Within r2SCAN+rVV10, germanium-doped tetragonal-phase Hf0.5Zr0.5O2 (P42/nmc), doping level 6.25% of cation sites (clamped to the polar phase's (001) plane at +2% biaxial strain, in its own lowest orientation, one quasi-random Hf15Zr15Ge2O64 cell) (remark: not checked against measurements; the tetragonal cell is distorted, and is tetragonal only on average) is found to have a computed energy band gap (counting any defect levels) of 4.68 eV.
Within GGA-PBEsol, Hf0.5Zr0.5O2 in the monoclinic P21/c phase with cation-site fractions of 3.12% La and 3.12% Y and a compensating O-site vacancy fraction of 1.56% (stress-free, one quasi-random Hf15Zr15LaYO63 cell) (remark: not checked against measurements) is found to have a computed energy band gap (counting any defect levels) of 3.52 eV.
Within r²SCAN, cation-codoped polar orthorhombic HfO2 containing La (6.25% of cation sites) and Nb (6.25% of cation sites) ((001) film at +2% biaxial strain, one quasi-random Hf28La2Nb2O64 cell) (remark: not checked against measurements) is found to have a computed energy band gap (counting any defect levels) of 3.60 eV.
monoclinic (P21/c) ZrO2 with La on 12.5% of the cation sites, Si on 6.25% of the cation sites and compensating vacancies on 3.12% of the O sites (stress-free, one quasi-random Zr26La4Si2O62 cell) was studied in HSE06 on r2SCAN+rVV10 geometries (remark: not checked against measurements), where its computed energy band gap (counting any defect levels) equals 5.16 eV.
the ML ZrSe2/ML In2S3 vdW heterostructure (In2S3 in the polar α-In2Se3 phase) (1×1 on 1×1 cells, the polar layer strained to fit, the polar layer's dipole towards ZrSe2, which lies on its fourfold side) was studied in optB86b-vdW (remark: not checked against measurements), where its computed energy band gap equals 0.18 eV.
Within HSE06 on r2SCAN+rVV10 geometries, Ti:Hf0.5Zr0.5O2 in the antipolar Pbca phase, 6.25 cation% Ti (clamped to the polar phase's (001) plane at 0% biaxial strain, in its own lowest orientation, one quasi-random Hf15Zr15Ti2O64 cell) (remark: not checked against measurements) is found to have a computed energy band gap (counting any defect levels) of 4.68 eV.
strontium-doped HfO2 in the polar Pca2_1 phase, Sr on 3.12% of cation sites with compensating V_O on 1.56% of O sites ((001) film at -2% biaxial strain, one quasi-random Hf31SrO63 cell, uniform polarization reversal through the tetragonal structure) was studied in HSE06 on r2SCAN+rVV10 geometries (remark: the tetragonal structure is distorted), where its computed energy band gap (at the transition state) equals 5.82 eV.
the Sr2ZrO4 member of the Ruddlesden-Popper homologous series ((001) film at +2% biaxial strain, space group P42/ncm) was studied in DD-PBE0 on r2SCAN+rVV10 geometries (remark: not checked against measurements), where its computed energy band gap equals 5.43 eV.